compound, space group, case, method, remark, result
Ir₂Pd₂CoNi₃Si₄, Fmm2, sheared by +0.75% between the [010] and [100] axes, HSE06, -, N(E) within ~0.4 eV of EF 0.318 states/eV per atom; E_strained − E_unstrained 0.237 meV/atom; σ_shear 0.823 GPa
RuCoNi₂Si₈, R3̄m, 3 GPa, HISS, -, N(E) within ~0.4 eV of EF 0.187 states/eV per atom
Al₂B₅N₄As₃, Imm2, -, r2SCAN, -, N(E) within ~0.4 eV of EF 0.133 states/eV per atom
PuPd₂Si₂, I4/mmm, +0.8% (110) biaxial strain, HSE06, -, N(E) within ~0.4 eV of EF 0.474 states/eV per atom
TiSiGe, P2/c, -, r2SCAN, -, N(E) within ~0.4 eV of EF 0.349 states/eV per atom
YNiIn, Pnma, -, MS0, -, N(E) within ~0.4 eV of EF 0.611 states/eV per atom
CaLaAuGa, F4̄3m, -, PBEsol, -, N(E) within ~0.4 eV of EF 0.633 states/eV per atom
Ru2Co3Si10, R-3m, at 5 GPa, r2SCAN, -, N(E) within ~0.4 eV of EF 0.313 states/eV per atom
BAl6P6Sb, R3m, -, PBEsol, -, N(E) within ~0.4 eV of EF 0.109 states/eV per atom
Ni2In, Pnma, +1% uniaxial strain along [001], r2SCAN, -, N(E) within ~0.4 eV of EF 0.748 states/eV per atom; E_strained − E_unstrained 0.574 meV/atom; uniaxial stress (tension positive) 1.510 GPa
Ti5Al3C, P63/mcm, -, BEEF-vdW, -, N(E) within ~0.4 eV of EF 0.916 states/eV per atom
CsUAgSe₃, Cmcm, -, r²SCAN+SOC, -, N(E) within ~0.4 eV of EF 0.331 states/eV per atom; largest on-site spin moment 2.015 μB; magnitude of the largest atomic orbital magnetic moment 1.012 μB
Ag₂Sn₃Pb, Pn3̄m, -, PBEsol, doubtful, N(E) within ~0.4 eV of EF 0.578 states/eV per atom
Zr₂MnRh, P4/mmm, "P4/mmm chemical order, 33% hetero-pairs", PBEsol, -, N(E) within ~0.4 eV of EF 0.509 states/eV per atom
WTiSn₂Se₈, C2/m, "+1% (001) biaxial strain, out-of-plane dimension fixed", PBEsol, "doubtful: the average over energy may be far from the value at the Fermi level itself, and can even change the other way", N(E) within ~0.4 eV of EF 0.474 states/eV per atom
TiSn2Pt2Se10, C2/m, at 3 GPa, LDA, -, N(E) within ~0.4 eV of EF 0.243 states/eV per atom
TaWMo2S8, Cm, -, GFN1-xTB (tight binding), -, N(E) within ~0.4 eV of EF 0.364 states/eV per atom
Sc3Ti5C8, R-3m, on the lattice of Sc3Ti5N8, PBEsol, -, N(E) within ~0.4 eV of EF 0.328 states/eV per atom
YInRu₂O₇, Imma, -, PBEsol, not the ground state, N(E) within ~0.4 eV of EF 0.652 states/eV per atom; spin polarization ratio near the Fermi energy -26.83 %; largest on-site spin moment 0.781 μB
SnPt3S4Se4, P3m1, -, GFN1-xTB (tight binding), -, N(E) within ~0.4 eV of EF 0.450 states/eV per atom
Pt₃AgCu₄In₄, P3m1, -, r2SCAN, -, N(E) within ~0.4 eV of EF 0.305 states/eV per atom
MnPtS₂, R3̄m, magnetic ordering: ferromagnetic, mBEEF, -, N(E) within ~0.4 eV of EF 0.423 states/eV per atom; spin polarization ratio near the Fermi energy -7.60 %; largest on-site spin moment 2.102 μB
Zr4Ni5Au3Sn4, P-43m, -, PBEsol, doubtful, N(E) within ~0.4 eV of EF 0.386 states/eV per atom
VMoSi, Pnma, on the lattice of HfMoSi, WC, -, N(E) within ~0.4 eV of EF 0.963 states/eV per atom